compound & symmetry & functional & DOS_bulk(EF) [states/(eV atom)] \\
\hline
diplatinum silicide & No. 139 & RPBE on rescaled r2SCAN geometries & 0.258 \\